Simulation summary

DFT-r2SCAN gives SrHf$_{7}$O$_{15}$ in #2 a K$_{0}$ of 166 GPa. DFT-HSE06 predicts that skutterudite Co$_{2}$Ge$_{3}$S$_{3}$ has a calculated minimum direct energy gap of 1.40 eV and a calculated energy gap including spin-orbit interaction of 1.19 eV.